DFT results

[DFT (PBEsol)] Au2In4Sn (space group I4mm), -3.6% strain applied along the [001] axis: density of states within about 0.2 eV of the Fermi energy = 0.438 states/eV per atom, energy relative to the unstrained structure = 3.084 meV/atom, tension-positive uniaxial stress = -1.097 GPa
[DFT (PBEsol)] LaAu4Ag (space group F-43m): density of states within about 0.2 eV of the Fermi energy = 0.511 states/eV per atom, polycrystalline shear modulus in the Voigt-Reuss-Hill approximation = 32.27 GPa, Hill-averaged Young's modulus = 89.28 GPa, c11 = 166.8 GPa, c12 = 107.9 GPa, c44 = 34.30 GPa
[r²SCAN+rVV10] V5W2Cr (space group I4/mmm), 12 GPa: density of states within about 0.2 eV of the Fermi energy = 1.026 states/eV per atom
[HLE17] NaFe2BiO6 (space group R3), ISPIN = 1: density of states within about 0.2 eV of the Fermi energy = 1.427 states/eV per atom
[SCAN] ordered NiSi0.5Ge0.5 (space group Fm-3m), 12 GPa: density of states within about 0.2 eV of the Fermi energy = 0.287 states/eV per atom, average electron speed at the Fermi level = 7.010 10⁵ m/s
[DFT (PBEsol)] bcc Mo, +2.4% strain applied along the [001] axis: density of states within about 0.2 eV of the Fermi energy = 0.628 states/eV per atom, average electron speed at the Fermi level = 7.914 10⁵ m/s, tension-positive uniaxial stress = 9.645 GPa
[MGGAC] TiW2Mn (space group P4/nmm): density of states within about 0.2 eV of the Fermi energy = 0.517 states/eV per atom
[MS0] RhCu4Al5 (space group C2/m), biaxially strained by +4.5% in the (010) plane: density of states within about 0.2 eV of the Fermi energy = 0.286 states/eV per atom
[DFT-LDA] Mn2B (space group I4/mcm): density of states within about 0.2 eV of the Fermi energy = 0.809 states/eV per atom
[r²SCAN+rVV10] Sr2Ti2P2OF2 (space group I4/mmm): density of states within about 0.2 eV of the Fermi energy = 0.377 states/eV per atom
[r2SCAN meta-GGA] V2Si (space group I4/mcm), on the lattice of Ta2Si: density of states within about 0.2 eV of the Fermi energy = 1.084 states/eV per atom
[DFT-LDA] NbS2 (space group R-3m), biaxially strained by +2.4% in the (0001) plane: density of states within about 0.2 eV of the Fermi energy = 0.707 states/eV per atom, average electron speed at the Fermi level = 3.946 10⁵ m/s, energy relative to the unstrained structure = 12.27 meV/atom, average in-plane stress (tensile positive) = 4.310 GPa
[mBEEF] In4NP2As (space group Pmm2): density of states within about 0.2 eV of the Fermi energy = 0.018 states/eV per atom
[PBEsol+SOC] NpN2 (space group Fm-3m) (remark: doubtful): density of states within about 0.2 eV of the Fermi energy = 1.082 states/eV per atom, maximum local spin moment = 0.052 μB, maximum magnitude of the site-projected orbital moment = 0.052 μB
[vdW-DF2] Mn3Co4Pt3 (space group P3m1) (remark: doubtful: the run may have ended in a false, metastable or unconverged electronic or spin state): density of states within about 0.2 eV of the Fermi energy = 1.340 states/eV per atom, DOS spin polarization near E_F = -41.91 %, maximum local spin moment = 2.323 μB
[DFT-LDA] Pd2CuGa (space group P4/mmm), biaxially strained by -0.8% in the (001) plane: density of states within about 0.2 eV of the Fermi energy = 0.185 states/eV per atom, average electron speed at the Fermi level = 5.916 10⁵ m/s